Computed values

Q: What does r2SCAN meta-GGA give for a (0001)-oriented Ti6Si2B surface (space group P-62m, hexagonal) (Ti3Si2-terminated, with Ti3B beneath)?
A: The work function Φ is 3.98 eV.

Q: What does r2SCAN meta-GGA give for the (101) surface of CaMg4Ag (space group Pmma) (ending in Ca over Mg)?
A: The work function Φ is 3.07 eV.

Q: What does r2SCAN meta-GGA give for a (001)-oriented MnAl4 surface (space group Cm, monoclinic) (terminated by 2 Al, with 2 Al and Mn beneath)?
A: The work function Φ is 4.18 eV.

Q: What does r2SCAN meta-GGA give for a (011)-oriented Tm6Ni2Ga surface (space group Immm, orthorhombic) (Tm-terminated, with Ni and 2 Tm beneath)?
A: The work function Φ is 3.09 eV.